Q: What does HSE06 hybrid DFT give for the point defect Cu_i in zinc-blende AlAs (F-43m, No. 216) (charge state +1)?
A: The isotropic on-site force constant of Cu is 2.7 eV/Å².

Q: What does rev-vdW-DF2//PBE0-D3(BJ) give for the gas-phase reaction Rh(EtCp)(chd) → Rh(cyclo[CH2CHCHCHCHCH]) + cyclo[C(CH2CH3)CHCH2CHCH] (chd: 1,3-cyclohexadiene) (remark: not checked against measurements; a ground state's spin is unsure)?
A: The molar reaction enthalpy at 298 K is 339.0 kJ mol⁻¹.